Simulation summary

| Compound | Case | Method | Remark | Result |
|---|---|---|---|---|
| perovskite (SrTiO3)_8 containing 2 Sr-site Ba and 2 Ti-site Hf | one SQS realization, σ = 0, space group Cc | GGA-PBEsol | not checked against measurements | lowest Γ-point optical phonon frequency (40-atom cell, no LO-TO splitting) 62 cm-1; highest Γ-point optical phonon frequency (40-atom cell, without LO-TO splitting) 842 cm-1 |
| B1 BaO with 1 substitutional Ca on the Ba sublattice per 16-formula-unit supercell | space group R3m, zero stress | GGA-PBEsol | not checked against measurements | lowest Γ-point optical phonon frequency (32-atom cell, no LO-TO splitting) 38 cm-1; highest Γ-point optical phonon frequency (32-atom cell, without LO-TO splitting) 368 cm-1 |
| rock-salt MgO with 2 Sc for Mg and 2 N for O in 16 formula units | lowest arrangement found, stress-free, space group Fmmm | GGA-PBEsol | not checked against measurements | lowest Γ-point optical phonon frequency (32-atom cell, no LO-TO splitting) 215 cm-1; highest Γ-point optical phonon frequency (32-atom cell, without LO-TO splitting) 670 cm-1 |
| superlattice of alternating rutile TiO2 and GeO2 layers in the (101) orientation | P21/c symmetry, alternating blocks of 3 and 1 cation planes, mechanically free | GGA-PBEsol | not checked against measurements | lowest Γ-point optical phonon frequency (48-atom cell, no LO-TO splitting) 39 cm-1; highest Γ-point optical phonon frequency (48-atom cell, without LO-TO splitting) 797 cm-1 |